Computed values

TaNb<sub>5</sub>P<sub>6</sub>(0 1 0) (Imm2), 15.1 Å thick layer
functional: r2SCAN meta-GGA
work function Φ: 4.69 eV

AgAl<sub>3</sub>(1 1 0) (P2/c), 14.3 Å thick layer
functional: DFT-LDA
work function Φ: 4.43 eV

ZrSeTe, Y at the Zr position in a sheet, dopant: Y, 8.33%
functional: PBE+SOC
work function Φ: 4.99 eV

Co2GeSi (P21), (100) surface, 4.5 Å film
functional: DFT (PBEsol)
work function Φ: 4.62 eV

W<sub>2</sub>CoNi(1 1 0) (Pmmm), 6.5 Å thick layer
functional: DFT (PBE)
work function Φ: 5.09 eV

RhMnS<sub>4</sub>(0 1 0) (P2<sub>1</sub>/c), 8.2 Å thick layer
functional: DFT (PBEsol)
work function Φ: 4.72 eV

CoCrSi<sub>2</sub>(1 0 0) (P2<sub>1</sub>), 4.6 Å thick layer
functional: DFT (PBE)
work function Φ: 4.83 eV

TaMoO<sub>4</sub> (Pm), 2D form, 2 monolayers
functional: DFT (PBE)
work function Φ: 7.25 eV

IrCoAl<sub>2</sub>(1 1 0) (Fm-3m), 8.3 Å thick layer
functional: DFT-LDA
work function Φ: 5.02 eV

rock-salt ZrN (Fm-3m), (001) surface, 11.4 Å film
functional: DFT (PBEsol)
work function Φ: 2.42 eV
expt.: ZrN (Fm-3m): work function 3.9 eV

Ta<sub>2</sub>V(1 1 0) (I4/mmm), 6.7 Å thick layer
functional: DFT (PBE)
work function Φ: 4.90 eV

Li<sub>3</sub>Ga<sub>2</sub>(0001) (R-3m), 4.6 Å thick layer
functional: DFT (PBE)
work function Φ: 2.79 eV